compound & space group & method & remark & heat of formation [eV atom⁻¹] & experiment \\
\hline
ordered Ba$_{0.5}$Sr$_{0.5}$HfO$_3$ & #123 & LDA & - & -3.78 & - \\
rutile-type SiO$_{2}$ & - & r2SCAN & doubtful: it includes the strain energy of another functional's geometry & -2.91 & formation enthalpy = -874.4 kJ/mol (stishovite, 298 K) \\
PdMnSb & I-4m2 & PET-OMat-S (machine-learned potential) & not the ground state; doubtful & -0.28 & - \\
CdZnSSe & R3m & PET-OMat-S (machine-learned potential) & - & -0.64 & - \\